Simulation summary

Task: estimate the r2SCAN+rVV10 result for the tetragonal strontium tungstate (001)/orthorhombic Bi<sub>2</sub>MoO<sub>6</sub>(100) interface.
Answer: work of separation per unit area 1.20 J/m^2, shortest film–substrate distance 2.43 angstrom and dipole potential step across the interface -0.524 eV

Task: estimate the HSE06 + spin-orbit coupling result for GaAs/Al0.125Ga0.875As on GaAs(001).
Answer: conduction-band offset (second layer minus the first layer) 0.0614 eV, valence-band offset (first layer minus the second layer) 0.0738 eV, calculated band gap E<sub>g</sub> of the first layer 1.30 eV and calculated band gap E<sub>g</sub> of the second layer 1.44 eV

Q: What does r²SCAN give for CsRb<sub>2</sub>YNb<sub>2</sub>O<sub>8</sub> [P-3m1]?
A: The D<sub>calc</sub> is 4.36 g cm⁻³, the energy relative to competing phases is -12 meV per atom and the cohesion energy is 5.84 eV/atom.

Task: estimate the HSE06 + spin-orbit coupling result for the interface of indium phosphide with germanium, pseudomorphic on In<sub>0.6875</sub>Ga<sub>0.3125</sub>P(110) (remark: this method failed a lab check: barrier for electrons).
Answer: conduction-band offset (second layer minus the first layer) -0.159 eV
When the interface of Ge with InP is measured, the conduction band offset is 0.04 eV (Ge's edge is the higher, (110) face, amorphous Ge on InP(110), photoemission).

Task: estimate the a dielectric-dependent hybrid + spin-orbit coupling result for the interface of sodium antimonate with silver tantalate, pseudomorphic on CaTiO<sub>3</sub>(001).
Answer: valence-band offset (first layer minus the second layer) -1.87 eV, calculated band gap E<sub>g</sub> of the first layer 3.93 eV and calculated band gap E<sub>g</sub> of the second layer 2.93 eV

Q: What does r2SCAN+rVV10 with HSE06 band edges give for a film of chromium(110) on spinel-structured magnesium gallate (001)?
A: The electron Schottky barrier is 1.14 eV.

Q: What does r2SCAN+rVV10 give for Cd9O2S7 [P-4m2]?
A: The D<sub>calc</sub> is 5.18 g cm⁻³, the energy relative to competing phases is 37 meV per atom and the cohesion energy is 3.04 eV/atom.

Task: estimate the r2SCAN+rVV10 result for 1L-zirconium nitride chloride/1L-gallium(II) sulfide.
Answer: interface binding energy 12.6 meV/Å^2, vdW gap width 3.38 angstrom and interlayer dipole step -0.0472 eV

Task: estimate the r2SCAN+rVV10 with HSE06 band edges result for an α-CaF<sub>2</sub>(110)/tetragonal copper aluminum disulfide (110) stack.
Answer: valence-band offset (film minus the substrate) -4.83 eV and conduction-band offset (film minus the substrate) 1.53 eV

Task: estimate the HSE06 + spin-orbit coupling result for the interface of In<sub>0.3125</sub>Ga<sub>0.6875</sub>P with Zn<sub>0.75</sub>Cd<sub>0.25</sub>Se, pseudomorphic on Ge(110) (remark: this method failed a lab check: barrier for electrons).
Answer: conduction-band offset (second layer minus the first layer) -0.334 eV

Q: What does r2SCAN+rVV10 give for the hexagonal cadmium sulfide (11-20)/cubic beryllium sulfide (110) interface?
A: The work of separation per unit area is 0.327 J/m^2, the shortest film–substrate distance is 2.14 angstrom and the dipole potential step across the interface is -0.401 eV.

Q: What does a dielectric-dependent hybrid + spin-orbit coupling give for the interface of β-Al<sub>0.5</sub>In<sub>0.25</sub>Ga<sub>1.25</sub>O<sub>3</sub> with β-Al<sub>1.25</sub>In<sub>0.5</sub>Ga<sub>0.25</sub>O<sub>3</sub>, pseudomorphic on β-Al<sub>1.25</sub>In<sub>0.5</sub>Ga<sub>0.25</sub>O<sub>3</sub>(−201)?
A: The conduction-band offset (second layer minus the first layer) is 0.400 eV, the calculated band gap E<sub>g</sub> of the first layer is 5.12 eV and the calculated band gap E<sub>g</sub> of the second layer is 5.59 eV.